First-principles data

## MgFeTi(PO4)3 (#161), (01-12) surface
r2SCAN+U results
surface energy σ: 0.82 J/m²

## K3BiAs6Se12 (#147)
r2SCAN+rVV10 results
ρ: 4.56 g/cm^3
decomposition energy (negative if stable): -14 meV/atom
atomisation energy per atom: 3.05 eV atom⁻¹

## Ni(ClO4)2 (nickel(II) perchlorate) (#148)
rev-vdW-DF2 results
ρ: 3.01 g/cm^3
decomposition energy (negative if stable): 281 meV/atom

## Nb4ZnGaC2 (#187), (0001) surface
DFT-r2SCAN results
F adsorption energy (r2SCAN): -2.267 eV

## TaNb3C4 (#221)
r2SCAN+rVV10 results
ρ: 9.44 g/cm^3
decomposition energy (negative if stable): 9 meV/atom
atomisation energy per atom: 8.12 eV atom⁻¹
electronic density of states at the Fermi level N(EF): 0.34 per eV per atom

## TiMo3As4 (Pm)
DFT-r2SCAN results
V/N: 16.5 Å³/atom

## RbBa23Sr8O32 (#123)
r2SCAN0 results
calculated band gap: 1.54 eV

## NbN (niobium(III) nitride) (#225)
DFT-r2SCAN results
formation energy from the elements: -1.11 eV atom⁻¹
measured: NbN (hexagonal): formation enthalpy = -56.8 kcal/mol

## InClF2 (Imma)
r2SCAN+rVV10 results
formation energy from the elements: -2.32 eV atom⁻¹

## ScAlCO (R-3m), (01-12) surface
r2SCAN+rVV10 results
surface energy σ: 1.80 J/m²

## Ga24ZrSi5O48 (#10)
r2SCANh results
calculated Eg (with SOC): 4.35 eV
ρ: 5.38 g/cm^3
decomposition energy (negative if stable): 71 meV/atom

## Sn2As2Te5 (#164), (0001) surface
HSE06, as a correction to r2SCAN+rVV10 results
E_vac − E_VBM (HSE06): 4.63 eV
EA (HSE06): 4.32 eV

## V3Si2O8 (#64), neutral Si vacancy defect (Va(Si)), Si-rich conditions
DFT-r2SCAN results
energy of formation: 4.97 eV

## LaSnO (P4/nmm), (102) surface
DFT-r2SCAN results
surface energy σ: 0.73 J/m²

## Nb2NiP (#11)
DFT-r2SCAN results
O adsorption energy (r2SCAN): -2.35 eV
r²SCAN adsorption energy difference ΔE_N* − ΔE_O*: 0.02 eV

## Ba2GeTe2S2 (#11)
r2SCAN+rVV10 results
V/N: 31.8 Å³/atom